Os (P63/mmc), dissolved Ga by optB86b-vdW on r2SCAN geometries (remark: the same calculation in r2SCAN missed its lab check on differences between solutes) → equilibrium activation enthalpy of vacancy-assisted diffusion, with its most stable site as the zero of energy 5.73 eV
Ni (Fm-3m, #225), freestanding 0.73 nm (110) film, 6-monolayer film, J ∥ [001], 300 K by r2SCAN on rescaled PBEsol geometries (remark: not checked against measurements) → Sharvin conductance per unit width with EF shifted by -0.2 eV 11.4 G₀/nm, Sharvin conductance per unit width with EF shifted by -0.1 eV 13.2 G₀/nm, Sharvin conductance per unit width with EF shifted by +0.1 eV 12.5 G₀/nm, Sharvin conductance per unit width with EF shifted by +0.2 eV 12.3 G₀/nm
pristine Ru(0001) slab, band of the scissor of NH2 bonded to two Ru (2 modes per cell) at the reacting site after the step N2H4 → NH2* + NH2* (N2H4 dissociates at its N-N bond), A_cell = 1.0 nm² by DFT-PBEsol (remark: not checked against measurements; the product may have lower forms) → IR band intensity per simulation cell (electric field along the surface normal) 62 km/mol
CoSi (P2_13, #198), bound N–vacancy pair, with the vacancy on the Co site, by PBEsol on rescaled r2SCAN geometries (remark: not checked against measurements) → log₁₀ cv for 50% N trapping at 100 °C (cv in vacancies per host atom) -11.8, log₁₀ cv for 50% N trapping at 400 °C (cv in vacancies per host atom) -6.7, log₁₀ cv for 50% N trapping at 800 °C (cv in vacancies per host atom) -4.4